1. Sr2PbMoO6 (Fm-3m): PET-OMat-S (machine-learned potential) lowest optical phonon at the zone centre (negative if imaginary) -199.4 cm⁻¹
2. B2 AlNi (Pm-3m), +3% biaxial strain parallel to (111): EAM (force field) lowest optical phonon at the zone centre (negative if imaginary) 284.4 cm⁻¹
3. B2 PtAl, +1.5% biaxial strain parallel to (001): MEAM (force field) lowest optical phonon at the zone centre (negative if imaginary) 342.6 cm⁻¹
4. indium monosulfide (InS) (Pnnm), +3.6% (100) biaxial strain, out-of-plane dimension fixed: MACE-MPA-0 (machine-learned potential) (remark: doubtful: it relaxed to a cell whose proportions differ from the given one's by over 8%) lowest optical phonon at the zone centre (negative if imaginary) 46.12 cm⁻¹